Calculated properties

Formula, Space group, Case, Theory, Remark, WF [eV]
NbSi2, -, "(0001) thin film, film thickness ~9 Å", r2SCAN, -, 3.98
ordered Hf0.2Ti0.8N, "Immm, no. 71", "(001) face, t_film = 7.6 Å", r²SCAN+rVV10, -, 3.00
B33 NiZr, -, "(001) face, t_film = 12.2 Å", PBE, -, 3.87
B2 CoHf, -, "(110) face, t_film = 8.8 Å", rev-vdW-DF2, not the ground state, 4.16
InGaAlSb3, Imm2, "(100) surface, 6.7 Å film", PBEsol, doubtful, 4.65
Mn2NiZn, "P4/mmm, no. 123", "(110) face, t_film = 4.1 Å", PBEsol, -, 4.14
SnCuO2, P4mm, "sheet, 1 layer", rVV10, doubtful, 5.29
CoNi2Si6, "Immm, no. 71", "(001) face, t_film = 17.0 Å", PBEsol, -, 4.84
HfS2Se2Ta, "P2/m, no. 10", "two-dimensional crystal, 1 ML", PBE+D3(BJ), -, 4.94
NiAg2Al3, P4/mmm, "(110) surface, 4.2 Å film", LDA, -, 4.38
NiPdSi2, "Pmn2_1, no. 31", "(010) face, t_film = 5.4 Å", PBEsol, -, 4.97
CdSnTe2, "R-3m, no. 166", "(11-20) face, t_film = 6.7 Å", PBE, -, 4.58